DFT results

We ran DFT (PBEsol) on hexagonal IrTa₃Zr₂ in P6₃/mmc, hexagonal and found that its electronic DOS in a window of about ±0.4 eV centered on the Fermi energy is 0.758 states/eV per atom.
We ran MVS on a neutral missing Pt atom (next to 10 Cu and 2 Pt) in triclinic Cu₇Pt₃ in P1̄, triclinic (supercell size: 30 atoms) and found that its electronic DOS in a window of about ±0.4 eV centered on the Fermi energy is 0.365 states/eV per atom.
We ran DFT (PBEsol) on a B2 UAs(110) slab (thickness t = 9.8 Å) and found that its WF is 3.57 eV.
We ran DFT (r2SCAN) on monoclinic NiPd₃Fe₄ in C2/m, monoclinic and found that its shortest interatomic distance is 2.513 Å.
We ran DFT (r2SCAN) on a neutral Ga vacancy (site 5 of 5) in Ga5P4Sb in Cm (30-atom cell) and found that its average outward relaxation of the first-neighbor shell around the defect is -0.086 Å and its largest displacement of a host atom is 0.125 Å.
When the (11-20) surface of CdZn4Se2Te3 in R3m (8.4 Å film) is calculated with hybrid DFT (HSE06), the VBM depth below vacuum is 5.94 eV.
We ran HSE06+BSE on orthorhombic Be₄SO₃ in Imma, orthorhombic and found that its R at 589 nm is 10.43 % and its refractive index at a wavelength of 589 nm is 1.954.
We ran DFT (PBEsol) on the (11-20) surface of SrPbSe2 in R-3m (6.5 Å film) and found that its electron affinity is 3.43 eV.
Experimentally, undoped MgTi2O5 (Cmcm) has a band gap of 3.6 eV (298 K). When Ga substituting for Mg in karrooite (MgTi2O5) in Cmcm (25% Ga) is calculated with DFT (r2SCAN), the calculated largest gap near EF is 3.202 eV and the calculated ε(lowest unoccupied) − ε(highest occupied) is 0.000 eV.
When Cu-site Co in stannite ZnCu₂GeS₄ (substitution level 1/10) is calculated with SOGGA, the total magnetic moment per cell is 2.001 μ_B and the maximum atom-resolved spin moment is 1.513 μ_B.
We ran hybrid DFT (HSE06) on orthorhombic Y₂Se₃ in Fddd, orthorhombic and found that its calculated minimum direct energy gap is 2.212 eV.
When orthorhombic Ni₂RhSc₃Ge₃ in Amm2, orthorhombic is calculated with DFT (PBEsol), the R at 589 nm is 47.43 %, the refractive index at a wavelength of 589 nm is 3.399, the extinction coefficient at 589 nm is 2.552, the refractive index at a wavelength of 193 nm is 1.672 and the extinction coefficient at 193 nm is 1.993.
We ran HSE03 on a L12 Pd₃Fe(311) slab (thickness t = 5.8 Å) (remark: doubtful: it includes the strain energy of another functional's geometry) and found that its surface formation energy is 1.63 J/m^2.
When a neutral missing Au atom (site 1 of 4) in tetragonal Au₉PdPt₂ in P4/mmm, tetragonal (supercell size: 24 atoms) is calculated with hybrid DFT (HSE06), the electronic DOS in a window of about ±0.4 eV centered on the Fermi energy is 0.290 states/eV per atom.
We ran hybrid DFT (HSE06) on the (100) surface of Cu2ZnAl2 in Pmmn (8.1 Å film) and found that its WF is 4.54 eV.
When orthorhombic SnMn₃C in Cmcm, orthorhombic is calculated with DFT (PBEsol), the B0 is 162 GPa.
When a trigonal RuCrMo₂N₄(101̄0) slab in P3̄m1, trigonal (thickness t = 4.9 Å) is calculated with MACE-MPA-0 (machine-learned potential), the surface formation energy is 1.22 J/m^2.
We ran MVS on monoclinic AgNiCoSb₄ in C2/m, monoclinic and found that its electronic DOS in a window of about ±0.4 eV centered on the Fermi energy is 0.492 states/eV per atom.
We ran DFT (r2SCAN) on a monoclinic Sn₆Au₃NiPd₂(110) slab in C2/m, monoclinic (thickness t = 8.1 Å) and found that its mean nearest-neighbor separation is 2.655 Å, its slab thickness between the outermost nuclei is 7.124 Å and its shortest interatomic distance is 2.581 Å.
We ran DFT (LDA) on a tetragonal AlAgZr(100) slab in I4mm, tetragonal (thickness t = 10.6 Å) (remark: doubtful: it includes the strain energy of another functional's geometry) and found that its surface formation energy is 1.98 J/m^2.
When a fluorite-type Sn₂Pt(110) slab (thickness t = 6.8 Å) is calculated with DFT (r2SCAN), the mean nearest-neighbor separation is 2.736 Å, the slab thickness between the outermost nuclei is 4.732 Å and the shortest interatomic distance is 2.658 Å.
We ran DFT (r2SCAN) on a neutral missing In atom (next to 1 Ag, 12 Cu and 3 In) in monoclinic In₃Cu₈Ag in Cm, monoclinic (supercell size: 36 atoms) and found that its average outward relaxation of the first-neighbor shell around the defect is -0.053 Å and its largest displacement of a host atom is 0.368 Å.
When a tetragonal RuTa₄(100) slab in I4/m, tetragonal (thickness t = 3.6 Å) is calculated with r2SCAN+D3(BJ), the WF is 4.08 eV.
We ran HISS+SOC on a neutral Sn-on-Pb antisite (site 3 of 3) in Pb6SnS7 in Immm (28-atom cell) and found that its calculated largest gap near EF is 0.272 eV and its calculated ε(lowest unoccupied) − ε(highest occupied) is 0.272 eV.